First-principles data

## Co8NiB2Si4 (space group I-42m, no. 121)
LDA results
density of states within about 0.4 eV of the Fermi level: 0.845 states/eV per atom

## Hf4C2SbTe (space group P-6m2, no. 187), N_C defect, 1/8 substitution
rVV10 results
density of states within about 0.4 eV of the Fermi level: 0.350 states/eV per atom

## Ti2VMo5 (space group I4/mmm, no. 139), Mo_V^{0} defect, 32-atom supercell
HSEsol results
density of states within about 0.4 eV of the Fermi level: 0.842 states/eV per atom

## Co3Pd4Ni (space group P-6m2, no. 187)
HSEsol results
density of states within about 0.4 eV of the Fermi level: 0.412 states/eV per atom
spin polarisation near the Fermi level: -47.21 %
largest spin moment on one atom: 2.353 μB